compound; symmetry; method; net moment [μB/atom]
hexagonal Pd5GeSb; P63; r²SCAN+rVV10; 0.00